| formula | symmetry | method | result | experimental value |
|---|---|---|---|---|
| Cs2Li2CeO4 | C2/m | r2SCAN shifted to the HSE06 gap | refractive index (589 nm, nearly ⊥ ab plane) 1.88; nb(589 nm) 1.96; principal refractive index at 589 nm (7° from a) 1.97 | - |
| brüggenite (Ca(IO3)2·H2O) | - | r2SCAN shifted to the HSE06 gap | principal refractive index at 589 nm (axis inclined 42° to c) 1.88; principal refractive index at 589 nm (37° from a) 1.90; nb(589 nm) 1.97 | refractive index 1.7985 (brueggenite, at 589 nm) |
| monoclinic Na2AcScTe4 | P2/m, No. 10 | r2SCAN+rVV10 shifted to the HSE06 gap | refractive index n for 589 nm light polarised normal to (001) 2.82; nb(589 nm) 3.20; na(589 nm) 3.22 | - |
| rhombohedral Bi3ScO6 | R-3, No. 148 | r2SCAN shifted to the HSE06 gap | ordinary refractive index at 589 nm 2.44; refractive index nc at 589 nm 2.34 | - |
| monoclinic K3PmSb2Te6 | C2/m, No. 12 | r2SCAN+rVV10 shifted to the HSE06 gap | refractive index n for 589 nm light polarised normal to (001) 3.42; nb(589 nm) 5.40; na(589 nm) 5.55 | - |
| Ag3AlS3 | P21/c | r2SCAN shifted to the HSE06 gap | principal refractive index at 589 nm (37° from a) 2.72; nb(589 nm) 2.78; principal refractive index at 589 nm (axis inclined 34° to c) 2.95 | - |
| monoclinic Rb2SrAs2O7 | C2/c, No. 15 | r2SCAN shifted to the HSE06 gap | principal refractive index at 589 nm (axis inclined 3° to c) 1.64; refractive index at 589 nm nearly normal to the bc plane 1.66; nb(589 nm) 1.67 | - |
| orthorhombic In2CrPuO8 | Cmmm, No. 65 | r2SCAN shifted to the HSE06 gap | na(589 nm) 2.79; nb(589 nm) 2.21; refractive index nc at 589 nm 3.03 | - |
| monoclinic RbHBrCl | Cm, No. 8 | r2SCAN+rVV10 shifted to the HSE06 gap | principal refractive index at 589 nm (axis inclined 32° to c) 1.53; nb(589 nm) 1.54; principal refractive index at 589 nm (47° from a) 1.72 | - |
| TaNSe | R-3m | r2SCAN+rVV10 shifted to the HSE06 gap | ordinary refractive index at 589 nm 4.29; refractive index nc at 589 nm 3.58 | - |
| RhI3 | R-3 | r2SCAN shifted to the HSE06 gap + SOC | ordinary refractive index at 589 nm 4.09; refractive index nc at 589 nm 3.69 | - |
| orthorhombic MnFe3O5 | Cmcm, No. 63 | r2SCAN+U shifted to the HSE06 gap | na(589 nm) 2.67; nb(589 nm) 2.34; refractive index nc at 589 nm 2.48 | - |
| Tl4ThTe4 | C2/m | r2SCAN shifted to the HSE06 gap + SOC | principal refractive index at 589 nm (13° from a) 4.52; principal refractive index at 589 nm (axis inclined 17° to c) 4.62; nb(589 nm) 4.59 | - |
| Dy3S2Cl5 | Pnma | r2SCAN shifted to the HSE06 gap | na(589 nm) 2.21; nb(589 nm) 2.16; refractive index nc at 589 nm 2.11 | - |
| orthorhombic platinum disulfide | Pnma, No. 62 | r2SCAN shifted to the HSE06 gap | na(589 nm) 5.07; nb(589 nm) 4.98; refractive index nc at 589 nm 4.65 | - |
| tetragonal RbKGeBr4 | I4mm, No. 107 | r2SCAN+rVV10 shifted to the HSE06 gap | ordinary refractive index at 589 nm 2.41; refractive index nc at 589 nm 2.03 | - |
| tetragonal CsK2Ga9 | I-4m2, No. 119 | r2SCAN shifted to the HSE06 gap | ordinary refractive index at 589 nm 4.30; refractive index nc at 589 nm 6.50 | - |
| LiFeV(P2O7)2 | P1 | r2SCAN+U shifted to the HSE06 gap | n(589 nm) at 50° from the b axis 1.73; principal refractive index at 589 nm (axis inclined 28° to c) 1.80; principal refractive index at 589 nm (34° from a) 1.84 | - |
| KCrSn2Cl8 | P-1 | r2SCAN+U+rVV10 shifted to the HSE06 gap | principal refractive index at 589 nm (42° from a) 2.01; principal refractive index at 589 nm (axis inclined 15° to c) 2.05; n(589 nm) at 48° from the b axis 2.11 | - |
| monoclinic K2HgSiS4 | C2, No. 5 | r2SCAN+rVV10 shifted to the HSE06 gap | nb(589 nm) 2.09; principal refractive index at 589 nm (18° from a) 2.16; principal refractive index at 589 nm (axis inclined 23° to c) 2.36 | - |
| hexagonal Li10AuN3 | P-6m2, No. 187 | r2SCAN shifted to the HSE06 gap | ordinary refractive index at 589 nm 3.20; refractive index nc at 589 nm 2.66 | - |
| Na3PuV2Se6 | C2/m | r2SCAN shifted to the HSE06 gap | na(589 nm) 0.57; nb(589 nm) 0.72; refractive index n for 589 nm light polarised normal to (001) 2.40 | - |
| orthorhombic CsCuF5 | Immm, No. 71 | r2SCAN shifted to the HSE06 gap | na(589 nm) 3.86; nb(589 nm) 1.91; refractive index nc at 589 nm 1.92 | - |
| KNa2Sn2Cl7 | Imm2 | r2SCAN+rVV10 shifted to the HSE06 gap | na(589 nm) 2.30; nb(589 nm) 2.03; refractive index nc at 589 nm 2.09 | - |